Simulation summary

[rev-vdW-DF2] triclinic MgGa₂TeSe₃ [P1] (remark: doubtful: it includes the strain energy of another functional's geometry): alloy formation enthalpy from the I-4 parent compounds MgGa₂Te₄ and MgGa₂Se₄ = 8.634 meV atom⁻¹